Computed values

We ran r²SCAN on Au2TmEr (Fm-3m) and found that its shear modulus is 38 GPa and its modulus of elasticity is 101 GPa.

We ran r²SCAN on CaAl2O4 (P21/c) and found that its shear modulus is 49 GPa and its modulus of elasticity is 124 GPa.

When AlRuTm2 (P4/mmm) is calculated with r²SCAN, the shear modulus is 52 GPa and the modulus of elasticity is 132 GPa.

We ran GGA-PBEsol on LiHfAl2 (Fm-3m) and found that its shear modulus is 20 GPa and its modulus of elasticity is 54 GPa.

When Na2Si2O5 (Pbam) is calculated with r²SCAN, the shear modulus is 37 GPa and the modulus of elasticity is 90 GPa. In the lab, Na2Si2O5 (amorphous) shows a shear modulus of 22.9 GPa and a Young's modulus of 60.3 GPa.

When Hg3O2Cl2 (P21/c) is calculated with r2SCAN+rVV10, the shear modulus is 10 GPa and the modulus of elasticity is 26 GPa.

When Au2In3Sn (Pn-3m) is calculated with r²SCAN, the shear modulus is 22 GPa and the modulus of elasticity is 60 GPa.

When CaSr2SbBO3 (P63/m) is calculated with r²SCAN, the shear modulus is 36 GPa and the modulus of elasticity is 89 GPa.

We ran r²SCAN on YPd2P2 (I4/mmm) and found that its shear modulus is 57 GPa and its modulus of elasticity is 151 GPa.

When olivine-type Ca2SiSe4 is calculated with r²SCAN, the shear modulus is 17 GPa and the modulus of elasticity is 44 GPa.

When Li3Zn4In2AlS10 (P1) is calculated with r2SCAN+rVV10, the shear modulus is 25 GPa and the modulus of elasticity is 65 GPa.

When Ni4Li2O5 (P-3m1) is calculated with r2SCAN+U+rVV10, the shear modulus is 101 GPa and the modulus of elasticity is 253 GPa.

When K2Sc6Se6S3 (P2/m) is calculated with r²SCAN, the shear modulus is 37 GPa and the modulus of elasticity is 92 GPa.

When Ti4Y3LuO14 (R-3m) is calculated with r²SCAN, the shear modulus is 111 GPa and the modulus of elasticity is 282 GPa.

When Ge3SeS2 (Pnma) is calculated with r2SCAN+rVV10, the shear modulus is 22 GPa and the modulus of elasticity is 53 GPa.

We ran r²SCAN on ordered Sr0.25Ca0.75Lu2O4 (Pmn21) and found that its shear modulus is 75 GPa and its modulus of elasticity is 188 GPa.

When olivine-type ScLiSiO4 is calculated with r²SCAN, the shear modulus is 70 GPa and the modulus of elasticity is 174 GPa.

When arsenopyrite-type RuSbTe (P21/c) is calculated with r2SCAN+rVV10, the shear modulus is 83 GPa and the modulus of elasticity is 203 GPa.

We ran r2SCAN+rVV10 on HfGaSe3 (P-3m1) and found that its shear modulus is 23 GPa and its modulus of elasticity is 56 GPa.

When Cd3Al2Sn3As8 (I-43m) is calculated with r2SCAN+rVV10, the shear modulus is 26 GPa and the modulus of elasticity is 69 GPa.

We ran r2SCAN+D4 on Th2C (R-3m) and found that its shear modulus is 26 GPa and its modulus of elasticity is 68 GPa.

We ran r2SCAN+rVV10 on SnIn2ZnN4 (I-4) and found that its shear modulus is 60 GPa and its modulus of elasticity is 159 GPa.

We ran r2SCAN+rVV10 on Sn16In31MoSbTe15 (P1) and found that its shear modulus is 17 GPa and its modulus of elasticity is 44 GPa.

When TiGeO3 (R-3) is calculated with r²SCAN, the shear modulus is 24 GPa and the modulus of elasticity is 60 GPa.